Calculated properties

Crystal & Space group & Method & Volume [Å³/atom] \\
\hline
Nb$_{2}$CrB$_{2}$ & P4/mbm & r²SCAN & 11.4 \\